Computed values

| crystal | symmetry | case | theory | remark | result |
|---|---|---|---|---|---|
| AlHF2* → AlHF* + F* on Ir(111) | - | - | harmonic transition-state theory on rev-vdW-DF2 | this method missed its lab check on barriers; no saddle was found on the path | log₁₀ of the surface reaction probability per collision from the gas phase at 300 °C 0.0 |
| non-crystalline In–Ga–Zn oxide with [In]:[Ga]:[Zn] = 2:3:1 | - | hydroxyl's H at interstitial H (charge -1; with two electrons trapped on metals) | HSE06 on r2SCAN geometries | such values missed their lab check, which had only other elements; a learned potential made the glass; some sites may ionize in a larger cell; some sites aren't minima in HSE06; some sites include a lasting rearrangement of the glass; most sites are probably less stable than at charge +1 | ²H C_Q magnitude (mean of 34 sites) 0.224 MHz; lowest absolute value of C_Q(²H) across 34 sites 0.114 MHz; maximum magnitude of the ²H quadrupolar coupling constant C_Q over 34 sites 0.296 MHz; ²H C_Q magnitude std. dev. (1σ, 34 sites) 0.050 MHz; average absolute quadrupolar coupling constant C_Q of H-2, 3 sites with its O bonded to 2 Ga 0.227 MHz; arithmetic mean of the ²H C_Q magnitudes at the 6 sites where the O carrying the H is bound to 2 In and 1 Ga 0.227 MHz |
| ordered ZnSe0.25S0.75 | P-43m, cubic | platinum replacing zinc, ordered phase of the alloy | DD-RSH-CAM | - | zero-phonon transition energy for hole capture by the q = -1 defect 2.16 eV; relaxation energy for hole capture in charge state -1 0.67 eV; mean phonon energy of the q → q + 1 hole-capture transition with q = -1 19 meV; Huang–Rhys factor S (lower bound, hole capture, q = -1) 35.9; ΔEb (classical, nonradiative hole capture, q = -1) 0.82 eV; peak photon energy emitted if hole capture by the -1 charge state is radiative 1.49 eV |
| saddle point for the gas-phase Ga(CH3)3 + SiCl(CH3)3 → Ga(CH3)2Cl + Si(CH3)4 ligand-exchange reaction | - | S = 0 pathway | ωB97X-D3(BJ) | - | Ga···C separation in the bond undergoing cleavage 2.09 Å; breaking-bond Ga-C MBO 0.66; Si···Cl separation in the bond undergoing cleavage 2.46 Å; breaking-bond Si-Cl MBO 0.54; interatomic distance R(Ga-Cl) of the incipient bond 2.35 Å; Mayer bond order of the incipient Ga···Cl bond 0.52 |
| aqueous Si(SiH3)3–Br + H2O reaction (Si–Br cleavage, cluster model of Si following a halogen etch) | - | associative reaction in pure water with 2 more waters included explicitly | ωB97M-V/SMD//B3LYP-D4 | this method missed its lab check | Gibbs free energy of the reactant complex relative to the separated reactants at 25 °C 19.6 kJ mol⁻¹; Gibbs free energy of the intermediate (adduct) relative to the separated reactants at 25 °C 9.9 kJ mol⁻¹; Gibbs free energy of TS2 (Si–Br bond cleavage with H transfer) relative to the separated reactants at 25 °C 18.0 kJ mol⁻¹; G_rel of the product complex (25 °C, reference: infinitely separated reactants) 14.6 kJ mol⁻¹ |
| non-crystalline In–Ga–Zn oxide with [In]:[Ga]:[Zn] = 1:1:4 | - | O atom (neighbours Ga at 1.81 Å (which has 4 O), Ga at 1.85 Å (4 O), In at 2.52 Å (6 O); 2.66 Å from the defect) at interstitial H (charge -1; as H on metal; nearest metals Zn at 1.6 Å, Ga at 2.2 Å, Ga at 2.6 Å, Ga at 3.0 Å and Zn at 3.1 Å) | HSE06 ΔSCF on r2SCAN geometries | not checked against measurements; a learned potential made the glass; usually not the lowest form at this charge; includes a lasting rearrangement of the glass; without the cell's charged background, about 0.2 eV higher per unit of positive charge | O 1s core-level binding energy shift relative to the O average in the defect-free film -0.42 eV |
| InGaZnO4 | P2/m, monoclinic | hafnium–vacancy defect pair (Hf(In)–V(In)), Ga and Zn ordered in rows, charge -1, spin 1/2, on the In site with 6 O at a mean 2.19 Å and the In site with 6 O at a mean 2.19 Å, about C1 symmetry, nucleus: In with 6 O at 2.11 to 2.26 Å, 3.99 Å from the atom with the most spin | DFT-HSE06 | - | local spin population from Voronoi analysis 0.000 electrons |
| monoclinic-phase HfO2(010) between two Pt(111) electrodes | - | O atom (bonded to 3 Hf at 2.02 to 2.22 Å; 2.6 Å from the defect's centre; 3.7 Å into the monoclinic HfO2(010) from the electrode's outer plane) at interstitial O (1.9 Å into the monoclinic HfO2(010) from the electrode's outer plane) in a stack | LAK ΔSCF on r2SCAN geometries | atoms' shifts narrowly missed their lab check; one small model of the interface | O 1s binding energy shift with respect to the same atom without the defect -0.32 eV |
| bare Co(0001) | - | band of the symmetric Co-Cl stretch of Cl bonded to three Co (mixed with the motion of the slab's own bonds; Mo-Cl stretch of Cl bonded to two Co and Mo; one mode per cell) at the reacting site after the step MoCl5 → MoCl4* + Cl*, 0.8 nm² cell | DFT-PBEsol | not checked against measurements; the product may have lower forms | IR intensity per cell from the dynamic dipole normal to the surface 1.0 km/mol |
| indium zinc oxide (amorphous, 5 In per 1 Zn) | - | In atom (bonded to 5 O at 2.02 to 2.21 Å), melt-quench model no. 7, without defects | LAK on r2SCAN geometries | such values missed their lab check, which had only other elements; a learned potential made the glass | ¹¹⁵In C_Q -134 MHz |
| bare InP(110) | - | band of the rock of CH3 bonded to Si (the highest in wavenumber of 4 such; one mode per cell) at the reacting site after the step SiMe3(NMe2) → SiMe3* + NMe2*, A_cell = 1.5 nm² | r2SCAN+rVV10 | not checked against measurements; the product may have lower forms | IR intensity per cell from the dynamic dipole normal to the surface 0.2 km/mol |
| a free-standing (0001) film of 7 cation layers cut from α (corundum, R-3c) Al2O3 | - | indexed on a 4.8 × 4.8 × 13.0 Å cell, 2×2 cell, bare, doped with 1 Sc for Al per 78 Å² cell, dopants in the middle layers | PBEsol on r2SCAN+rVV10 geometries | not checked against measurements | solution energy (taking up bixbyite Sc2O3 and giving off corundum) 1.029 eV per Sc; magnitude of the dopant-induced change in the vacuum potential step across the slab 0.15 eV |
| bare (111)-oriented Rh | - | band of the antisymmetric Rh-O stretch of O bonded to C and three Rh (mixed with the skeletal bend at Rh bonded to O and 9 Rh; the higher in wavenumber of 2 such; one mode per cell) at the reacting site before the step OMe* + H* → MeOH (earlier: MeOH dissociates at a bond to H), A_cell = 1.0 nm² | rev-vdW-DF2 | - | average length of the bonds undergoing the stretching vibration 2.111 Å |
| SiH3SiH2 on nickel-terminated δ-Ni2Si(100) (axes b < a < c) with a pre-existing CO coverage of 5.7 per nm² | - | lateral cell area: 1.05 nm² | rev-vdW-DF2 | the layer rearranges into a higher form than its reference, and a lower one may exist | net atoms-in-molecules (AIM) charge of the adsorbate 0.49 e; ΔΦ_ads -0.12 eV; highest unscaled harmonic adsorbate frequency ω_max 2162 cm^-1 |
| BP (F-43m) with C on 1.56% of the B sites (6.7×10²⁰ cm⁻³) | - | periodic array of neutral dopants, at the undoped r2SCAN lattice, no spin-orbit coupling | DFT-r2SCAN | not checked against measurements | dopant-induced VB edge shift (host-core reference) -0.035 eV; spectral weight retained by the valence band edge 99 %; C contribution to the valence band maximum 0.5 %; energy shift of the bottom of the conduction band on doping, with the cores of the host atoms lined up -0.096 eV; remaining spectral weight at the bottom of the conduction band 84 %; projection of the CBM state onto C 3.4 % |
| wurtzite AlN | P63mc | As on Al's site, net spin 0 μB at charge 0 and 1 μB at charge -1 | DFT-r2SCAN | one charge is never the lowest (negative U); such values missed their lab check | Franck–Condon relaxation energy in charge state 0 after a vertical transition from charge state -1 1.50 eV; SHR in charge state 0, from the geometry of charge state -1 35; effective phonon energy ħΩ in charge state 0, along the 0/-1 configuration coordinate 40 meV; Franck–Condon relaxation energy in charge state -1 after a vertical transition from charge state 0 1.45 eV; SHR in charge state -1, from the geometry of charge state 0 43; effective phonon energy ħΩ in charge state -1, along the 0/-1 configuration coordinate 30 meV |